Simulation summary

When neutral Pd_{Hf} (15-fold site) in Hf2TiPd4As4 (space group P1, #1) (33-atom supercell) is calculated with r2SCAN meta-GGA, the mean outward NN displacement Δr around the defect is -0.010 Å and the largest host-atom relaxation distance is 0.124 Å.